Y₃PdAg₂ in P3̄m1, #164, Pt on the Pd site, substitution level 1/6; optB88-vdW; DOS within ~0.4 eV of EF 0.735 states/eV per atom
Mo₂As₃ in P6̄m2, #187; DFT-LDA; DOS within ~0.4 eV of EF 0.302 states/eV per atom
Ba2GaSn6 in Fm-3m; DFT (PBEsol); DOS within ~0.4 eV of EF 0.529 states/eV per atom
Zr4O in R-3, neutral Zr interstitial, 30-atom cell; DFT (PBEsol); DOS within ~0.4 eV of EF 0.728 states/eV per atom
Sc2Ti2Sn2O in I4/mmm, Cl substituting for O, 1 in 5; HSE06 hybrid DFT (remark: doubtful: the cells may differ in a second way, such as a distortion that only some of them made, so their differences needn't come from the stated change); DOS within ~0.4 eV of EF 0.525 states/eV per atom
HfCrAl₄ in Pmma, #51, Sc on the Hf site, 25% Sc doping; vdW-DF-C09; DOS within ~0.4 eV of EF 0.579 states/eV per atom; spin polarization around the Fermi energy -7.78 %; total spin moment ms of the cell 4.493 Bohr magnetons; maximum spin magnetic moment on a single atom 1.374 Bohr magnetons
Ta₆Cr₅Mn in Immm, #71; r²SCAN+SOC; DOS within ~0.4 eV of EF 0.954 states/eV per atom
Pd₅Al₃ in Pbam, #55, Sn on the Pd site (next to 6 Al and 7 Pd), substitution level 1/20; r²SCAN+SOC; DOS within ~0.4 eV of EF 0.326 states/eV per atom